1. triclinic MnSnF6 (P-1): DFT-HSE06 net spin moment 0.00 μB per atom
2. trigonal FeCo9Ni2 (P3m1): DFT-PBEsol polycrystalline transverse sound velocity 3.395 km/s, θ_D^el 516.4 K
3. Li2SnF6 (P321), +2% biaxial strain in the (10-10) plane: DFT-r2SCAN ΔE vs. the undeformed cell 2.060 meV/atom, mean in-plane normal stress in the tension-positive convention 1.396 GPa
4. tetragonal Ta4FeP (P4/mcc): DFT-HSE06 N(E) within ~0.4 eV of E_F 0.512 states/eV per atom
5. cubic Pt7Al (Fm-3m), same cell size and shape as Hg7Al: r2SCAN+SOC computed band gap 0.00 eV
6. tetragonal ordered Sr0.5Ca0.5Pt2Sb2 (P4mm): DFT-r2SCAN N(E) within ~0.2 eV of E_F 0.485 states/eV per atom
7. monoclinic NaGaCr2O8 (C2/m), ε_biax = +3.6% in the (100) plane, all other strains zero: DFT-HSE06 average distance from each atom to its closest neighbor 1.725 Å, shortest Ga–X distance (X in the first shell) 1.957 Å, largest Ga–ligand distance in the first coordination shell 2.010 Å
8. rhombohedral Co2Ru2Ni3 (R3m): DFT-PBEsol E_f 0.13 eV atom⁻¹
9. monoclinic WTiSSe3 (C2/m): r2SCAN+D3(BJ) N(E) within ~0.4 eV of E_F 0.498 states/eV per atom
10. tetragonal TiRh2Al (P4/mmm): DFT-PBEsol computed band gap 0.00 eV
11. triclinic CF5NS2 (P-1): HSE06+D3 computed band gap 4.77 eV
12. C10H12N4O5Se (P1): HSE06+D3 cell volume per atom 9.4 Å3/atom
13. monoclinic ordered In2SSe1.5Te0.5 (Pm): DFT (LDA) E_f -0.47 eV atom⁻¹
14. tetragonal Sc4In3N7 (I4/mmm), at 3 GPa: DFT-PBEsol CBM effective mass 0.28 m₀
15. tetragonal MgCoPb (P4/nmm): vdW-DF2 N(E) within ~0.2 eV of E_F 0.832 states/eV per atom, polycrystalline shear modulus in the Voigt-Reuss-Hill approximation 24.34 GPa, Young's modulus E in the Hill approximation 63.06 GPa, elastic stiffness constant C11 95.42 GPa, elastic stiffness constant C12 32.83 GPa, elastic stiffness constant C13 31.74 GPa
16. monoclinic C8H18N4O6 (P21/c), at 1 GPa: r2SCAN+D3(BJ) (remark: doubtful) m_h* (harmonic average over directions) 5.682 m₀